formula  case  method  remark  result
shorted metal-ferroelectric-metal structure of Pca2_1 ZrO2(111) with Ru(0001) as top and bottom electrodes  6 cation planes thick, hcp Ru strained to fit the film, abrupt single-domain model, polarization counted from cubic fluorite, polarized from bottom to top, with one O vacancy just under cation plane 6 from the bottom (by its place in the cubic fluorite), on a site that is fourfold in the bulk, one per 46 Å², neutral cell  LDA on r2SCAN+rVV10 geometries  not checked against measurements; includes a slide or shear of the stack; includes the electrode's rearranging  uncorrected vacancy formation energy referenced to O2 at 0 K 5.65 eV
wurtzite AlN(0001) thin-film capacitor with its top and bottom Al(111) electrodes shorted together  8 cation planes thick, fcc Al strained to fit the film, abrupt single-domain model, polarized from bottom to top, with one N vacancy in the layer of cation plane 2 from the bottom, one per 58 Å², neutral cell  RPBE on r2SCAN+rVV10 geometries  not checked against measurements; an electrode reconstructed  uncorrected vacancy formation energy referenced to N2 at 0 K 4.44 eV